{"formula": "MgScZr2", "sg": "P4mm", "xc": "r2SCAN meta-GGA", "formation energy [eV/atom]": -0.01}
{"formula": "NaMgBN2", "sg": "I-4m2", "xc": "r2SCAN meta-GGA", "remark": "without LO-TO splitting", "highest zone-center phonon frequency [cm-1]": 1711}